monoclinic hafnia, Mn_Hf defect, charge -1, spin 2, about C1 symmetry, nucleus: Mn with 6 O at 1.88 to 2.26 Å, part of the defect and with the most spin; r2SCAN on HSE06 geometries (remark: transition-metal guests' couplings missed their lab check; the orbital term is left out, and may be large); ⁵⁵Mn isotropic hyperfine coupling constant -111 MHz; dipolar part T of the ⁵⁵Mn hyperfine interaction (A∥ = a_iso + 2T) 28.9 MHz